{"compound": "anatase cell of 8 TiO2 units with magnesium replacing 1 of the titanium atoms and 2 H in the interstices", "system": "most stable of the configurations tested, unstressed", "method": "HSE06 on r2SCAN+rVV10 geometries", "remark": "the same calculation in r2SCAN+rVV10 missed its lab check; these methods wrongly put other TiO2 phases below rutile", "total energy with respect to the rutile phase [meV per formula unit]": -37.7}
{"compound": "gaseous CuCl(OH)", "system": "name: chloro(hydroxo)copper", "method": "binary-encounter-Bethe (BEB) theory on Hartree-Fock orbitals with an ωB97M-V threshold", "remark": "not checked against measurements; Hartree-Fock's electronic state may differ from DFT's", "total electron-impact ionization cross section at 12 eV [Å²]": 0.261, "total electron-impact ionization cross section at 15 eV [Å²]": 1.14, "total electron-impact ionization cross section at 20 eV [Å²]": 2.79, "total electron-impact ionization cross section at 30 eV [Å²]": 5.11, "total electron-impact ionization cross section at 50 eV [Å²]": 7.22, "total electron-impact ionization cross section at 70 eV [Å²]": 7.82}